{"formula": "MgHfO3", "sg": "C2/m", "xc": "SevenNet-0+D3(BJ) (machine-learned potential)", "volume [Å³ per atom]": 12.5}
{"formula": "orthorhombic CuTe2", "sg": "Pnnm, No. 58", "xc": "r²SCAN", "density of states within about 0.2 eV of the Fermi level [states/eV per atom]": 0.536, "Drude plasma energy (mean over directions) [eV]": 4.529, "resistivity times mean free path, ρλ (mean over directions) [10⁻¹⁶ Ω m²]": 15.53}
{"formula": "monoclinic SnMgO3", "sg": "P21/m, No. 11", "case": "-1.6% uniaxial strain along [010]", "xc": "GGA-PBEsol", "remark": "without LO-TO splitting", "top optical phonon [cm⁻¹]": 700}
{"formula": "cubic CdFrCl3", "sg": "Pm-3m, No. 221", "xc": "GGA-PBEsol", "bulk modulus [GPa]": 36}